Simulation summary

compound & space group & system & functional & remark & result \\
\hline
monoclinic HfO2 & P21/c & interstitial Rh, net spin 1 μB at charge +4 and 0 μB at charge +3 & HISS & an unsure charge correction; such values missed their lab check & relaxation energy (charge +4, from the geometry of charge +3) 0.87 eV; Huang Rhys factor (charge +4, from the geometry of charge +3) 18; effective phonon energy (charge +4, along the +4/+3 configuration coordinate) 40 meV; relaxation energy (charge +3, from the geometry of charge +4) 0.90 eV; Huang Rhys factor (charge +3, from the geometry of charge +4) 19; effective phonon energy (charge +3, along the +4/+3 configuration coordinate) 39 meV \\
InGaZnO4 (IGZO) & P2/m & P-on-O substitution, cation-ordered structure, O site coordinated by 2 Ga + 2 Zn, average distance 2.03 Å, total magnetic moment 0 μB for q = +1 and 1 μB for q = 0, metastable configuration for q = +1 & HISS & one charge is never the lowest (negative U); such values missed their lab check & relaxation energy (charge +1, from the geometry of charge 0) 1.63 eV \\
4H-SiC & P63mc & Os on Si's site, on the quasi-cubic site of Si, net spin 2 μB at charge +2 and 1 μB at charge +1 & DFT-HSE06 & such values missed their lab check & relaxation energy (charge +2, from the geometry of charge +1) 0.25 eV; Huang Rhys factor (charge +2, from the geometry of charge +1) 3.1; effective phonon energy (charge +2, along the +2/+1 configuration coordinate) 70 meV; relaxation energy (charge +1, from the geometry of charge +2) 0.26 eV; Huang Rhys factor (charge +1, from the geometry of charge +2) 3.1; effective phonon energy (charge +1, along the +2/+1 configuration coordinate) 71 meV \\
beta-silicon nitride & - & As-on-Si substitution, N↑ − N↓ equivalent to 0 μB at q = -1 and 1 μB at q = -2 & DFT-r2SCAN & it has rearranged away from the named sites; one charge is never the lowest (negative U); such values missed their lab check & relaxation energy (charge -1, from the geometry of charge -2) 1.65 eV; Huang Rhys factor (charge -1, from the geometry of charge -2) 33; effective phonon energy (charge -1, along the -1/-2 configuration coordinate) 46 meV; relaxation energy (charge -2, from the geometry of charge -1) 1.34 eV; Huang Rhys factor (charge -2, from the geometry of charge -1) 41; effective phonon energy (charge -2, along the -1/-2 configuration coordinate) 29 meV \\